{"formula": "GaN", "sg": "P63mc", "case": "cleavage through a sheet of B on Ga sites in the (10-10) plane, wurtzite structure, 1.51 B per nm² or 1 per 4 primitive cells of the plane, neutral cell, cut between atomic planes 1.84 Å apart, with Ga and N outermost on both sides", "xc": "DFT-r2SCAN", "remark": "not checked against measurements", "change in relaxed ideal work of fracture per B atom (energy at the new surface minus that in the bulk, negative if embrittling) [eV]": -1.81, "relaxed (W_sep − W_sep,pure)/W_sep,pure [%]": -11.8, "ideal work of separation to form two relaxed surfaces [J/m2]": 3.27}